{"formula": "PbGeSSe(110) surface", "sg": "Pmn2_1", "case": "film thickness 7.6 Å", "xc": "PBEsol", "surface energy [J/m2]": 0.36}
{"formula": "2H-copper(I) aluminate(11-20) surface", "sg": "P6_3/mmc", "case": "film thickness 4.3 Å", "xc": "PBE", "surface energy [J/m2]": 1.36}
{"formula": "NbReGe4(100) surface", "sg": "C2/m", "case": "film thickness 8.3 Å", "xc": "MACE-MPA-0 (machine-learned potential)", "surface energy [J/m2]": 0.89}
{"formula": "AlGa2As3(11-20) surface", "sg": "P3m1", "case": "film thickness 6.0 Å", "xc": "PBEsol", "surface energy [J/m2]": 0.77}
{"formula": "MgSn2O3(010) surface", "sg": "P2_1/m", "case": "film thickness 8.0 Å", "xc": "LDA", "remark": "doubtful: it includes the strain energy of another functional's geometry", "surface energy [J/m2]": 0.73}
{"formula": "TiSiO4 (titanium orthosilicate)", "sg": "Imm2", "case": "(110) face, film thickness 14.6 Å", "xc": "LAK", "remark": "doubtful: it includes the strain energy of another functional's geometry", "surface energy [J/m2]": 1.43}
{"formula": "TaP (tantalum monophosphide)", "sg": "I4_1md", "case": "(110) face, film thickness 7.0 Å", "xc": "WC", "remark": "doubtful: it includes the strain energy of another functional's geometry", "surface energy [J/m2]": 2.64}
{"formula": "ZrS", "sg": "P63/mmc", "case": "(10-10) surface, 11.6 Å film", "xc": "r²SCAN", "surface energy [J/m2]": 1.18}